First-principles data

monoclinic Fe3NiAs4 [#6] was studied in GGA-PBEsol, where its formation energy equals -0.31 eV per atom.